With HSE06-D3(BJ)//r²SCAN+rVV10, we obtain for the etch step (*O)3SiF + HF(g) + HF(g) → (*O)2SiF2 + *OH + HF(g) (HF breaking the Si-O back bond, with a second HF as the proton's relay) on a-SiO2 surface at a coverage of 4.1 F nm⁻² (attack on the 1.64 Å bond of the Si with pre-reaction bonds to F (1.56 Å) and O (1.61, 1.62, 1.64 Å), in a cell of 1.45 nm²) (remark: not checked against measurements; one patch of a glass that a learned potential made; one site of one small amorphous model; the surface is metastable, as it has a lower form) a ΔE_ads of the co-adsorbed reactant pair (negative if favorable) of -0.64 eV, a ΔE_rxn with reactants and products at infinite separation of -1.20 eV, a reaction energy from separated reactants to separated products at the most favorable site found of -1.34 eV, an E(adsorbed products) − E(separated reactants) of -1.52 eV and a desorption energy E_des of the volatile product of 0.32 eV.
With DFT-r2SCAN, we obtain for S on As's site next to Si on Ga's site in zinc-blende GaAs (space group F-43m) (charge 0, C3v symmetry, local vibrational mode: the 3rd highest of 3) (remark: may lie within the host's longitudinal optical band) a harmonic wavenumber of 299 cm-1, a harmonic vibrational frequency (64-site supercell, single k-point) of 302 cm-1 and an ω_harm (defect ²⁸Si → ³⁰Si) of 295 cm-1.
Calculations on the reaction In-O + NH3 → In-NH2 + H-O of one molecule with one In-O bond in amorphous InGaZnO4 (at one 2.19 Å bond picked as typical, with the attacked In bonded to 6 O, and the leaving O to 4 In at angles of 108°, 112° and 139° to the bond) with r²SCAN on r²SCAN+rVV10 geometries (remark: barely checked against measurements; a learned potential made the glass; probably about 0.2 eV too low, to judge by coupled cluster on molecules; the search is unsure in glasses with a metal; the attacked bond doesn't fully break) yield a saddle-point energy (isolated molecule + pristine glass taken as zero) of 2.55 eV and an E_act with respect to the molecule's most favorable state next to the bond of 1.11 eV.
With DFT-r2SCAN, we obtain for an O atom (neighbours Zn at 1.92 Å (which has 3 O), In at 2.10 Å (5 O), Zn at 2.11 Å (5 O), In at 2.19 Å (5 O); 2.94 Å from the defect) at an O vacancy holding one H (charge +1; as H on metal; the missing O was bonded to 1 In and 3 Zn; nearest metals Zn at 1.9 Å, Zn at 1.9 Å, In at 2.4 Å, Zn at 2.8 Å and In at 3.0 Å) in amorphous In-Zn oxide (In:Zn = 1:2) (remark: not checked against measurements; a learned potential made the glass; includes a lasting rearrangement of the glass; without the cell's charged background, about 0.2 eV higher per unit of positive charge; with the core hole its sign may differ) an O 1s binding energy shift in the initial-state approximation, relative to the O mean in the pristine film of 0.08 eV and a defect-induced initial-state shift in the O 1s binding energy of the same atom of -0.32 eV.
With DD-PBE0 on HSE06 geometries, we obtain for a N–C defect pair (NO–CO) in o-hafnium oxide (space group Pca21) (charge 0, spin 1/2, on the O site with 4 Hf at a mean 2.18 Å and the O site with 4 Hf at a mean 2.18 Å, about C1 symmetry, nucleus: Hf with 6 O at 2.02 to 2.25 Å and 1 N at 2.53 Å, 3.6 Å from the atom with the most spin) (remark: the electron may be partly the host's own; the isotropic part lacks core polarization) an isotropic component of the ¹⁷⁷Hf hyperfine tensor of 30.7 MHz and an axial part (A∥ − A_iso)/2 of the ¹⁷⁷Hf hyperfine tensor of 2.78 MHz.
With ωB97M-V//ωB97X-D3(BJ), we obtain for gaseous Co(NH2NH)(EtCp) a ground-state spin multiplicity (2S+1) of 2.
Calculations on a C interstitial (C(i)) in germanium (Ge) (at the measured lattice, charge +1, spin 1/2, about C2v symmetry, nucleus: Ge with 4 Ge at 2.39 to 2.45 Å, 3.53 Å from the atom with the most spin, mean of 2 alike) with r²SCAN on HSE06 geometries yield a Voronoi atomic spin population ρ of 0.040 electrons.
Calculations on a surface O atom (bonded to 2 Zr, and to Ta of the adsorbate; 0.1 Å above the adsorbate-free surface's top heavy atom) beside reacted Ta(NtBu)(NEt2)3 (split into C12H29N3Ta (on O and Zr) and C4H10N (on Zr)) on bare (-111) surface of monoclinic ZrO2 (at a coverage of 0.56/nm²) with r²SCAN+rVV10 (remark: other products may be lower) yield a shortest O-Zr bond distance of 2.17 angstrom, a maximum O–Zr bond length of 2.31 angstrom and a r(O_surf–Ta_ads) of 1.86 angstrom.
Calculations on one triplet O2 molecule in amorphous GeS2 network (diffusion bottleneck in a single cell, its center 2.42 Å from the closest atom of the guest-free glass, closest contact d(O–S) = 2.94 Å) with rev-vdW-DF2 on r²SCAN+rVV10 geometries (remark: not checked against measurements; a learned potential made the glass; the search can miss sites where the gas takes an electron or reacts; the top is approximate, as no saddle converged) yield a percolation barrier for permeation through the glass, measured from the free gas of 0.36 eV and a diffusion barrier (highest point on the lowest-barrier path through the glass, relative to the lowest-energy site) of 0.60 eV.
Calculations on Tc substituting for Ti (TcTi) in tetragonal strontium titanate (space group I4/mcm) (total magnetic moment 0 μB for q = +3 and 1 μB for q = +2) with r²SCAN + one-dimensional multiphonon theory with HSE06 coupling (remark: depends on the cell's size; may include a distortion of the host itself; from an extrapolated curve; other routes probably dominate; such values missed their lab check badly, and real capture can be far faster) yield a direct MPE electron capture cross section at room temperature (initial charge +3) of 3.9e-17 cm².
With rev-vdW-DF2//r²SCAN+rVV10, we obtain for the ligand transfer F* + Al(CH3)3 → CH3* + AlF(CH3)2, which hands CH3 to a top Al atom (originally bonded to 3 O and 3 F; already with 1 CH3 in place of as many F) on fluorinated alpha-Al2O3(0001), 15.3 F/nm² (in-plane supercell area: 1.37 nm2) (remark: not checked against measurements; a surface atom is also pulled from its site; other bonds change too; the product has a lower form) a ΔE (separated reactants → separated products) of 2.31 eV and a desorption energy of the product molecule of 2.11 eV.
With LAK on r²SCAN geometries, we obtain for P-site-doped GaP (F-43m) with 3.9×10²⁰ O atoms per cm³ (1.56% of that sublattice) (periodic dopants in charge state q = 0, undoped lattice parameters from r2SCAN, w/o SOC) (remark: not checked against measurements; one dopant per cell can't show mixed charge states) a host-band free-carrier count per dopant of 0.00.
Calculations on Cl-substituted rutile GeO2(110) (initially bare, 2.8 O/nm² replaced, 2 Cl per O) (in-plane supercell area: 1.07 nm2) with r²SCAN+rVV10 (remark: sensitive to the slab's thickness) yield an avg. Bader partial charge, added Cl on 2 Ge of -0.50 e and an average Cl–Ge bond length of added Cl bonded to 2 Ge of 2.312 angstrom.
Calculations on the gas-phase ligand exchange AlH(CH3)2 + Si(CH3)3(N(CH3)2) → Al(N(CH3)2)(CH3)2 + SiH(CH3)3 with transition-state theory with Eckart tunneling on ωB97M-V//ωB97X-D3(BJ) (remark: not checked against measurements; overstated, as the saddle lies below the reactants) yield a log₁₀[k_∞(100 °C)/(cm³ molec⁻¹ s⁻¹)] of -16.0, a log₁₀[k_∞(200 °C)/(cm³ molec⁻¹ s⁻¹)] of -16.2, a log₁₀[k_∞(300 °C)/(cm³ molec⁻¹ s⁻¹)] of -16.2 and a log₁₀[k_∞(400 °C)/(cm³ molec⁻¹ s⁻¹)] of -16.2.
Calculations on an Al–Al defect pair (AlY–AlY) in C-type yttrium oxide (charge +1, spin 1/2, on the Y site with 6 O at a mean 2.28 Å and the Y site with 6 O at a mean 2.28 Å, about C1 symmetry, nucleus: Al with 4 O at 1.82 to 1.88 Å, part of the defect, 3.02 Å from the atom with the most spin) with PBEsol on HSE06 geometries (remark: a lower, rearranged state exists) yield a ²⁷Al C_Q of -4.95 MHz and a Voronoi atomic spin population ρ of -0.004 electrons.
With DFT-r2SCAN, we obtain for a N–N defect pair (NO–NO) in sinoite (disilicon dinitride oxide) (charge-state-specific ground-state geometry) (remark: the supercell may bias an open shell's anisotropy; not checked against measurements) a formation energy shift per percent of tensile biaxial (001) strain, q = +1, at E_F = E_V of -141 meV/% and a strain derivative of the defect formation energy under uniaxial tension along [100], charge state +1, Fermi level at the VBM of 14 meV/%.
With r²SCAN+rVV10, we obtain for the reaction Ge-Ge + NH3 → Ge-NH2 + H-Ge of one molecule with one Ge-Ge bond in amorphous GeSe (at one 2.5 Å bond picked for a low transition state, with the attacked Ge bonded to 4 Ge, and the leaving Ge to 3 Se and 1 Ge at angles of 92°, 93° and 148° to the bond, in the product) (remark: a learned potential made the glass; other bonds change too) a partial charge of the attacked germanium from Bader analysis of 0.47 e, a partial charge (Bader) on the leaving Ge of 1.26 e, a Bader charge of the nitrogen from the molecule of -1.39 e and a Bader charge on the transferred H atom of -0.34 e.
With r²SCAN ΔSCF, we obtain for a H–Al defect pair (H(i)–Al(La)) in A-type lanthanum oxide (charge -1, atom: O with 5 La at 2.41 to 2.87 Å, 3.6 Å from the defect) (remark: such values missed their lab check) a ΔE_B(O 1s) relative to the same site in the perfect lattice of -0.37 eV, an O 1s XPS chemical shift vs. the mean of all oxygen sites in the defect-free crystal of -0.63 eV, an initial-state term of ΔE_B(O 1s) (defective minus perfect crystal, same site) of -0.43 eV and a screening contribution to the O 1s binding-energy shift with respect to the corresponding site in the pristine crystal of 0.06 eV.
Calculations on boron trapped by the zirconium vacancy in zirconium carbide (ZrC) (space group Fm-3m) (B coordinated to 4 C, host C in off-lattice positions) with DFT-r2SCAN yield a Bader charge on B of 1.46 e and a B Bader volume of 4.1 Å^3.
With r²SCAN on HSE06 geometries, we obtain for a F–Ge defect pair (F(i)–Ge(Ga)) in gallium nitride (GaN) (charge +1, spin 1/2, about C1 symmetry, nucleus: N with 3 Ga at 1.89 to 1.95 Å and 1 F at 2.15 Å, with the most spin) (remark: this charge is never the stable one) a quadrupolar coupling constant C_Q for nitrogen-14 of 3.84 MHz and a Voronoi atomic spin population ρ of 0.789 electrons.
With r²SCAN-D4//ωB97X-D3(BJ), we obtain for the gas-phase dissociation VH(NHMe)3 → V(NHMe)3 + H (remark: not checked against measurements) a dissociation energy at 0 K of 2.57 eV.
With DD-r²SCAN, we obtain for a vacancy–C defect pair (VO–CO) in beta-gallium oxide (3-fold Ga-coordinated O site (mean distance 1.91 Å) and 4-fold Ga-coordinated O site (mean distance 2.01 Å), total magnetic moment 1 μB for q = -1 and 0 μB for q = -2, metastable configuration for q = -2) (remark: one charge is never the lowest (negative U); the host also self-traps holes; such values missed their lab check) an E_em for hole capture at q = -2 (vertical, if radiative) of 3.58 eV.
With DFT-r2SCAN, we obtain for the (10-10) surface of Re (space group P63/mmc) (16.7 Å slab, relaxed in the 1×1 cell, cut between atomic planes 1.59 Å apart, for the Re atom 0.66 Å below the outermost atom) (remark: in r2SCAN the structure is unstable, or nearly so, even before it's strained) an atomic displacement along the outward surface normal from the bulk-truncated position of 0.00 angstrom, an in-plane shift Δr_∥ from the bulk lattice site of 0.00 angstrom, a partial charge from Bader analysis of -0.02 e and a nearest-neighbour Re-Re distance of 2.704 angstrom.
Calculations on the abstraction RhH(CO)4(g) + F(g) → Rh(CO)4(g) + HF(g) with CCSD(T)//ωB97X-D3(BJ) (remark: the same calculation in ωB97M-V missed its lab check on activation energies; its basis overbinds saddles with such heavy atoms, so the barrier is probably too low) yield an activation enthalpy at 298 K relative to the separated reactants on the doublet surface of -101.1 kJ mol⁻¹.
Calculations on an O atom (of a hydroxyl; neighbours Ga at 1.92 Å (which has 4 O), In at 2.17 Å (6 O), In at 2.46 Å (6 O); H at 0.998 Å; 1.0 Å from the defect) at interstitial H (charge +1; as a hydroxyl; nearest metals Ga at 2.5 Å, In at 2.6 Å, Ga at 2.6 Å, In at 2.7 Å and In at 2.8 Å) in amorphous oxide with a metal composition of In:Ga:Zn = 3:2:1 (spectrum broadened by 1 eV, photon energies calibrated using the experimental ZnO peak) with LAK with a full core hole on r²SCAN geometries (remark: such values missed their lab check; a learned potential made the glass) yield an oxygen K-edge XAS onset (0.25 Mb cross-section threshold) of 534.24 eV, a centroid energy of the O K-edge absorption spectrum between 528 and 548 eV of 539.52 eV and a photon energy at the only peak of the oxygen K-edge X-ray absorption spectrum of 539.9 eV.
Calculations on one adsorbed P atom on an Ag(111) substrate with r²SCAN+rVV10 (remark: this method missed its lab check on barriers) yield a surface migration energy by the hopping mechanism, easiest direction of 0.127 eV.
Calculations on the aqueous cleavage of the Si-N bond of Si(SiH3)2(NH2)-NHSiH3 (a cluster model of silicon-rich nitride) by water (helped by H3PO4) (extra explicit waters: 3, etchant: 1 M, mechanism: associative) with LC-ωPBE-D3(BJ)/SMD//B3LYP-D4 (remark: this method missed its lab check; in ωB97M-V/SMD it lies below a neighboring minimum, so is no barrier from that side) yield a relative Gibbs energy of TS4 (hydrogen transfer, 25 °C, separated reactants taken as zero) of -11.2 kJ mol⁻¹.
With LAK on r²SCAN geometries, we obtain for an O atom (bonded to 2 Ga and 1 Zn; 2.74 Å from the defect) at interstitial H (charge -1; as H on metal; nearest metals Ga at 1.6 Å, Ga at 2.3 Å, Ga at 2.5 Å, Ga at 2.7 Å and Ga at 3.0 Å) in amorphous oxide with a metal composition of In:Ga:Zn = 2:3:1 (remark: such values missed their lab check; a learned potential made the glass; usually not the lowest form at this charge) an oxygen-17 quadrupolar coupling C_Q of 4.76 MHz.
Calculations on Nd-substituted polar orthorhombic ZrO2 with Nd on 6.25% of cation sites and 1.56% of the O sites vacant to compensate it (film orientation (001), biaxial strain -2%, one Zr30Nd2O63 SQS, switching path: uniform, polar ↔ spacer layer swap) with HSE06 on r²SCAN+rVV10 geometries (remark: 4f levels left out) yield a calculated band gap (at the transition state) of 5.00 eV.
With r²SCAN+rVV10, we obtain for the ligand transfer F* + SiCl4 → Cl* + SiFCl3, which hands Cl to a top Li atom (originally bonded to 5 F) on LiF(100) (1.18 nm² cell) a zero-point energy change upon adsorption prior to reaction of 0.01 eV and a ZPE correction to the reaction energy (separated reactants → separated products) of 0.01 eV.
Calculations on V_O in a-Ga-Zn-O (Ga:Zn = 5:1) (simulation cell of 174 atoms, sample ID 4) with r²SCAN + transition-state theory (remark: a learned potential made the glass; not checked against measurements; corrected for the glass's own relaxation) yield a defect diffusivity at 100 °C in charge state +2, as log10(D in cm²/s) of -24.1, a defect diffusivity at 200 °C in charge state +2, as log10(D in cm²/s) of -19.2, a defect diffusivity at 300 °C in charge state +2, as log10(D in cm²/s) of -16.1 and a defect diffusivity at 400 °C in charge state +2, as log10(D in cm²/s) of -13.9.
Calculations on an ordered monolayer of the thiol C12H23F3S (R-SH → RS* + ½ H2, R = 12,12,12-trifluorododecyl) on bare Rh(111) (4.02 molecules per nm², 1 per cell) with r²SCAN+rVV10 on rev-vdW-DF2 geometries (remark: this kind of calculation missed its lab check; such changes were mostly too negative) yield a ΔΦ of -0.33 eV.